Computed values

We ran HISS on Si on Hf's site next to W on Hf's site in monoclinic HfO2 (P21/c) (net spin 1 μB at charge +1 and 2 μB at charge 0, in a metastable form at charge +1) (remark: such barriers missed their lab check, and real ones can be far lower) and found that its classical capture barrier from the configuration-coordinate curves (electron capture at charge +1) is 0.83 eV and its Marcus capture barrier (electron capture at charge +1) is 0.83 eV. When N on C's site next to interstitial N in 4H-SiC (P63mc) (on the hexagonal site of C, net spin 1 μB at charge +1 and 0 μB at charge 0, in a metastable form at charge +1) is calculated with HISS (remark: such barriers missed their lab check, and real ones can be far lower), the classical capture barrier from the configuration-coordinate curves (hole capture at charge 0) is 0.01 eV and the Marcus capture barrier (hole capture at charge 0) is 0.01 eV. When a S atom occupying a N lattice site in wurtzite aluminium nitride (N↑ − N↓ equivalent to 0 μB at q = +1 and 1 μB at q = 0) is calculated with r2SCAN (remark: from an extrapolated curve; such barriers missed their lab check, and real ones can be far lower), the classical capture barrier from the configuration-coordinate curves (electron capture at charge +1) is 0.21 eV, the Marcus capture barrier (electron capture at charge +1) is 0.21 eV and the Marcus capture barrier (hole capture at charge 0) is 2.15 eV. When a Pd atom occupying an In lattice site in zinc-blende indium monophosphide (F4̄3m) (N↑ − N↓ equivalent to 2 μB at q = +1 and 3 μB at q = 0) is calculated with HISS (remark: the same atoms are lower as another defect; the spin is unsure; from an extrapolated curve; such barriers missed their lab check, and real ones can be far lower), the classical capture barrier from the configuration-coordinate curves (electron capture at charge +1) is 1.86 eV, the classical capture barrier from the configuration-coordinate curves (hole capture at charge 0) is 0.01 eV and the Marcus capture barrier (hole capture at charge 0) is 0.01 eV. We ran HSE06 on N on O's site next to a vacancy of Zn in wurtzite ZnO (P63mc) (net spin 0 μB at charge +3 and 1 μB at charge +2, in a metastable form at charge +2) (remark: it has rearranged away from the named sites; the same atoms are lower as another defect; one charge is never the lowest (negative U); such barriers missed their lab check, and real ones can be far lower) and found that its classical capture barrier from the configuration-coordinate curves (hole capture at charge +2) is 0.00 eV. We ran HISS on a vacant Ga site neighboring a Zn atom occupying a Ga lattice site in ZB gallium monoarsenide (N↑ − N↓ equivalent to 2 μB at q = 0 and 1 μB at q = -1) (remark: the same atoms are lower as another defect; it has rearranged away from the named sites; one vibration describes it poorly; such barriers missed their lab check, and real ones can be far lower) and found that its classical capture barrier from the configuration-coordinate curves (electron capture at charge 0) is 0.72 eV, its Marcus capture barrier (electron capture at charge 0) is 0.04 eV and its Marcus capture barrier (hole capture at charge -1) is 0.00 eV. We ran HSE06 on a Zr atom occupying an Y lattice site in cubic yttrium sesquioxide (Ia3̄) (Y site surrounded by 6 O atoms averaging 2.28 Å away, m_tot(q = +1) = 0 μB, m_tot(q = 0) = 1 μB, q = +1 not in its ground-state configuration) (remark: from an extrapolated curve; such barriers missed their lab check, and real ones can be far lower) and found that its classical capture barrier from the configuration-coordinate curves (electron capture at charge +1) is 0.06 eV and its Marcus capture barrier (electron capture at charge +1) is 0.07 eV. When a C atom occupying an O lattice site in rock-salt magnesium monoxide (N↑ − N↓ equivalent to 2 μB at q = +2 and 3 μB at q = +1) is calculated with HISS (remark: one charge is never the lowest (negative U); a lower electronic state was found; the carrier changes its orbital on the way; one vibration describes it poorly; from an extrapolated curve; such barriers missed their lab check, and real ones can be far lower), the classical capture barrier from the configuration-coordinate curves (electron capture at charge +2) is 0.04 eV, the Marcus capture barrier (electron capture at charge +2) is 0.20 eV, the classical capture barrier from the configuration-coordinate curves (hole capture at charge +1) is 0.49 eV and the Marcus capture barrier (hole capture at charge +1) is 0.35 eV. When a vacant Ga site neighboring a N atom occupying an O lattice site in monoclinic gallium sesquioxide (Ga site with 4 O neighbours at a mean 1.84 Å and O site with 3 Ga neighbours at a mean 1.87 Å, magnetic moment 1 μ_B at q = +1 and 2 μ_B at q = 0, metastable configuration at q = +1) is calculated with HSE06 (remark: it has rearranged away from the named sites; the same atoms are lower as another defect; one charge is never the lowest (negative U); one vibration describes it poorly; the host also self-traps holes; such barriers missed their lab check, and real ones can be far lower), the classical capture barrier from the configuration-coordinate curves (hole capture at charge 0) is 0.16 eV. When a vacancy of O next to interstitial H in HfZrO4 (Pc) (on the O site with 2 Hf + 2 Zr neighbours at a mean 2.19 Å, net spin 1 μB at charge 0 and 0 μB at charge -1, in a metastable form at charge 0) is calculated with HISS (remark: one charge is never the lowest (negative U); one vibration describes it poorly; such barriers missed their lab check, and real ones can be far lower), the classical capture barrier from the configuration-coordinate curves (electron capture at charge 0) is 0.00 eV and the Marcus capture barrier (electron capture at charge 0) is 0.00 eV. When a Tc atom occupying a Zr lattice site in monoclinic zirconium(IV) oxide (P2₁/c) (N↑ − N↓ equivalent to 3 μB at q = 0 and 2 μB at q = -1) is calculated with HSE06 (remark: such barriers missed their lab check, and real ones can be far lower), the classical capture barrier from the configuration-coordinate curves (electron capture at charge 0) is 0.11 eV and the Marcus capture barrier (electron capture at charge 0) is 0.09 eV. When interstitial O neighboring a H interstitial defect in bixbyite diindium trioxide (Ia3̄) (net spin moment: 0 μB for charge +1, 1 μB for charge 0, metastable defect configuration for charge +1) is calculated with HSE06 (remark: a lower electronic state was found; one charge is never the lowest (negative U); one vibration describes it poorly; such barriers missed their lab check, and real ones can be far lower), the classical capture barrier from the configuration-coordinate curves (electron capture at charge +1) is 0.82 eV. When a Ge atom occupying a Ga lattice site neighboring a F atom occupying a N lattice site in wurtzite gallium mononitride (N↑ − N↓ equivalent to 0 μB at q = +3 and 1 μB at q = +2) is calculated with HSE06 (remark: one charge is never the lowest (negative U); the pair isn't bound at some charges; one vibration describes it poorly; from an extrapolated curve; such barriers missed their lab check, and real ones can be far lower), the classical capture barrier from the configuration-coordinate curves (electron capture at charge +3) is 0.00 eV, the Marcus capture barrier (electron capture at charge +3) is 0.00 eV and the Marcus capture barrier (hole capture at charge +2) is 0.00 eV. When Sb on La's site in hexagonal La2O3 (P-3m1) (net spin 1 μB at charge -1 and 0 μB at charge -2, in a metastable form at charge -1) is calculated with HSE06 (remark: one charge is never the lowest (negative U); the host also self-traps holes; such barriers missed their lab check, and real ones can be far lower), the classical capture barrier from the configuration-coordinate curves (hole capture at charge -2) is 1.75 eV and the Marcus capture barrier (hole capture at charge -2) is 1.14 eV. We ran r2SCAN on a P-on-Ga antisite defect in 3C-gallium monophosphide (N↑ − N↓ equivalent to 1 μB at q = +1 and 0 μB at q = 0) (remark: one vibration describes it poorly; such barriers missed their lab check, and real ones can be far lower) and found that its classical capture barrier from the configuration-coordinate curves (hole capture at charge 0) is 0.06 eV. When a vacant O site neighboring a Ga atom occupying an Al lattice site in α-aluminum(III) oxide (R3̄c) (N↑ − N↓ equivalent to 0 μB at q = 0 and 1 μB at q = -1) is calculated with HSE06 (remark: the carrier changes its orbital on the way; from an extrapolated curve; such barriers missed their lab check, and real ones can be far lower), the classical capture barrier from the configuration-coordinate curves (electron capture at charge 0) is 0.06 eV.